{"formula": "bare Cu(111) surface", "case": "reaction HfCl4 → HfCl3* + Cl* at a full inhibitor layer of FC6H4NH2 (bound by FC6H4NH2 → C6H5NF* + ½ H2; 5.4 per nm²), less one molecule per cell,, cell footprint 1.48 nm², gas pressure set to 10 Pa", "xc": "transition-state theory on r²SCAN+rVV10", "remark": "not checked against measurements; the inhibitors move aside, over an unknown barrier; the top may be a constrained point on the way into the layer; with estimated vibrations", "log₁₀ of the Arrhenius prefactor for the surface reaction starting from the adsorbed state, in s⁻¹, at 250 °C": 13.1, "base-10 logarithm of the unimolecular rate constant from the adsorbed state in s⁻¹ at 250 °C": 4.7}